Computed values

Within r2SCAN meta-GGA, AtCa2N2 (space group C2/c, monoclinic) is found to have a N 2p electron count per atom (filled states) of 4.0, a centre of gravity of the occupied N 2p states with respect to the top of the valence band of -4.72 eV, an At 6p electron count per atom (filled states) of 5.6 and a centre of gravity of the occupied At 6p states with respect to the top of the valence band of -4.01 eV.
Within r2SCAN meta-GGA, B2BaO6Y (space group R-3, rhombohedral) (remark: metallic, and in good metals electrons carry most of the heat) is found to have a bulk-to-shear modulus ratio of 2.82, a longitudinal wave velocity of 5.35 km/s, a speed of sound (transverse waves) of 2.62 km/s, an average sound velocity of 2.95 km/s, a θ_Debye of 361 K and a glass limit of κ_lat of 1.0 W/m·K.
F4KSc (space group C2/m, monoclinic) was studied in r2SCAN with spin–orbit coupling, where its energy separation of the spin-split valence bands equals 0.00 meV, its linear-in-k valence-band spin-splitting parameter equals 0.00 eV Å, its conduction-band spin splitting equals 0.00 meV and its linear spin-splitting coefficient of the conduction band equals 0.00 eV Å.
Within r2SCAN meta-GGA, BiCd2O6Pa (space group R3, rhombohedral) is found to have a CBM effective mass of 9.30 m_e.